Simulation summary

1. half-Heusler TiNiGe, +1.6% strain applied along the [111] axis: HSEsol volume per atom 14.4 A^3/atom
2. α-TiPd, -2.4% strain applied along the [100] axis: HSE06 hybrid DFT DOS within ~0.2 eV of E_F 0.717 states/eV per atom, Fermi velocity averaged over the Fermi surface 3.908 10⁵ m/s, elastic strain energy 4.950 meV atom⁻¹, tension-positive uniaxial stress -4.348 GPa
3. Co₃Zn₄ [#166]: GGA-PBEsol (remark: doubtful: the cells may differ in a second way, such as a distortion that only some of them made, so their differences needn't come from the stated change) DOS within ~0.2 eV of E_F 1.003 states/eV per atom, Voigt–Reuss–Hill shear modulus 30.89 GPa, Young's modulus (Voigt–Reuss–Hill average) 86.60 GPa, C11 262.8 GPa, C12 136.0 GPa, C13 68.09 GPa
4. AgZn₂GaO₄ [#121], P = 8 GPa: HSEsol theoretical minimum direct band gap 1.884 eV
5. In₂Ga₇ [#162]: GGA-PBEsol (remark: doubtful) DOS within ~0.2 eV of E_F 0.332 states/eV per atom
6. Ba₃V₂O₇ [#139]: r2SCAN meta-GGA formation enthalpy -3.01 eV atom⁻¹
7. GeSeS [#10], lattice fixed to that of PbSeS: HSE06 hybrid DFT theoretical minimum direct band gap 0.921 eV
8. Ti₃Te₄ [#148], -2% isotropic strain within the (0001) plane: r2SCAN meta-GGA volume per atom 28.3 A^3/atom